Ru2FeCuO6 [#12] | r2SCAN+U | ΔEf -1.00 eV per atom
Mo2FeK3O9 [#63] | r2SCAN | ΔEf -2.09 eV per atom
B6P [#64] | r2SCAN | mass density 2.49 g cm⁻³ | formation energy with respect to competing phases -94 meV/atom | cohesive energy 6.12 eV per atom; vs experiment: B6P (boron carbide type, R-3m): density = 2.597 g/cm³ (300 K, X-ray)
OsAlPb2O6 (110) surface [#225] | r2SCAN | γ_surf 0.95 J m-2